DFT results

Task: estimate the DFT-PBEsol result for a neutral platinum-site vacancy in Fe3PtPd2 (No. 65) (36-atom simulation cell, with respect to the elemental phases).
Answer: E_form 2.59 eV

Q: What does r²SCAN+D4 give for In3Ga3Se4Te2 (No. 8)?
A: The direction-averaged hole mass mh (harmonic mean) is 0.273 m_e.

Task: estimate the DFT-r2SCAN result for a slab model of the (11-20) surface of TlCdInBr6 (≈10-Å-thick layer).
Answer: valence band maximum below the vacuum level 7.28 eV

Task: estimate the MACE-MPA-0 (machine-learned potential) result for V4WRu (No. 65) (remark: without LO-TO splitting).
Answer: highest phonon wavenumber at q = 0 (without LO–TO splitting) 319 cm-1

Q: What does DFT-r2SCAN give for Ca4Zn3Cd (Fmmm)?
A: The a-axis length is 7.494 Å, the b-axis lattice constant is 7.294 Å, the lattice parameter c is 14.81 Å, the ρ_calc is 3.848 g/cm3, the mean nearest-neighbour distance is 3.186 Å and the mean nearest-neighbour (NN) distance of cadmium for a coordination number of 8 is 3.230 Å.

Task: estimate the DFT-HSE06 result for Mn2Fe3Pd3Ni2 (No. 99) (remark: not the ground state).
Answer: electronic DOS in a window of about ±0.2 eV centered on the Fermi energy 0.347 states/eV per atom, spin polarisation of the electronic states near the Fermi level -40.97 % and largest local spin magnetic moment μ_spin 4.318 μ_B

Task: estimate the DFT-PBEsol result for Ir2Rh (0001) (No. 164) (19.8 Å slab).
Answer: electronic DOS in a window of about ±0.2 eV centered on the Fermi energy 1.154 states/eV per atom

Q: What does r²SCAN+D3(BJ) give for a neutral As interstitial in In3GaAs3Sb (P1) (32-atom cell, from the pure elements) (remark: doubtful: it includes the strain energy of another functional's geometry)?
A: The E_form is 1.75 eV.

Task: estimate the DFT-HSE06 result for ordered Rb0.5K0.5C (010) (No. 62) (14.3 Å slab).
Answer: valence band maximum below the vacuum level 4.29 eV

Task: estimate the DFT-r2SCAN result for iron substituting for platinum in B20 PtAl (substituted fraction x = 1/16).
Answer: electronic DOS in a window of about ±0.4 eV centered on the Fermi energy 0.260 states/eV per atom, spin polarisation of the electronic states near the Fermi level -28.56 %, net magnetic moment of the simulation cell (spin only) 2.168 μ_B and largest local spin magnetic moment μ_spin 2.169 μ_B

Q: What does DFT-r2SCAN give for a neutral chlorine interstitial in Sn2F3Cl (No. 198) (24-atom simulation cell, with respect to the elemental phases)?
A: The E_form is 0.49 eV.

Q: What does DFT-PBEsol give for VCuAu (No. 40)?
A: The mean nearest-neighbour (NN) distance of copper for a coordination number of 10 is 2.682 Å.

Task: estimate the DFT-HSE06 result for Rh5Al (100) (No. 65) (11.3 Å slab).
Answer: theoretical band gap Eg 0.00 eV

Task: estimate the BEEF-vdW result for the (100) surface of Rb2PdH4 (P42/mnm) (11.6 Å film).
Answer: valence band maximum below the vacuum level 4.57 eV

Task: estimate the WC result for chalcopyrite AgInS2.
Answer: formation energy per atom -0.48 eV/atom

Q: What does DFT-PBEsol give for Sn2Si2Ge3 (No. 1)?
A: The theoretical energy gap between occupied and unoccupied states is 0.000 eV.

Task: estimate the rev-vdW-DF2 result for a 2D sheet of SnO2 (No. 164) (2 layers thick).
Answer: theoretical direct band gap 2.536 eV
Experimentally, SnO2 (P42/mnm) has a band gap of 3.6 eV (n-type).

Q: What does HISS give for LaAg3Sb2 (P-3m1)?
A: The theoretical energy gap between occupied and unoccupied states is 0.195 eV.

Q: What does DFT-HSE06 give for a neutral lanthanum-on-palladium antisite defect in LaPdZnGe2 (No. 119) (25-atom host supercell) (remark: doubtful: the average over energy may be far from the value at the Fermi level itself, and can even change the other way)?
A: The electronic DOS in a window of about ±0.4 eV centered on the Fermi energy is 0.255 states/eV per atom.

Task: estimate the PET-MAD-S 1.6 (machine-learned potential) result for Zr substituting for Ta in TaMoN (P4/nmm) (1 in 8).
Answer: substitutional energy -1.20 eV

Task: estimate the r²SCAN+SOC result for ordered Hf0.5Zr0.5As0.5P0.5 (No. 187).
Answer: electronic DOS in a window of about ±0.4 eV centered on the Fermi energy 0.273 states/eV per atom

Q: What does DFT-HSE06 give for SrMgAu5 (I-4m2)?
A: The theoretical band gap Eg is 0.00 eV.

Q: What does r²SCAN+SOC give for a neutral tellurium-site vacancy (site 2 of 2) in La8SbP3Te4 (No. 166) (32-atom host supercell)?
A: The electronic DOS in a window of about ±0.4 eV centered on the Fermi energy is 0.516 states/eV per atom.

Task: estimate the DFT-PBEsol result for ordered ZnS0.4Se0.2Te0.4 (100) (No. 119) (6.1 Å slab).
Answer: E_vac − E_CBM 3.78 eV